First-principles data

Within DFT-r2SCAN, C replacing S neighboring a missing S atom in 2H-MoS2 (2H, expt. lattice, q = 0, defect point group C_3v) is found to have a mean distance from C to 3 Mo neighbours (for the defect's C) of 1.957 Å and a net spin moment of 0 μB.